Simulation summary

1. gas-phase ligand exchange Ir(acac)(cod) + Al(CH3)2Cl → Ir(cod)Cl + Al(acac)(CH3)2, acac: acetylacetonate, cod: 1,5-cyclooctadiene: ωB97X-D3(BJ) length of the first reactant's iridium–oxygen bond undergoing reaction 2.06 Å, Mayer bond order in reactant 1 of the Ir–O bond involved in the reaction 0.87, first reactant's Hirshfeld charge on iridium 0.20 e, d(Al–Cl) of the reacting bond in the second reactant 2.11 Å, Mayer bond order (MBO) of the reactive Al–Cl bond in the second reactant 1.14, Hirshfeld charge on Al in the second reactant 0.58 e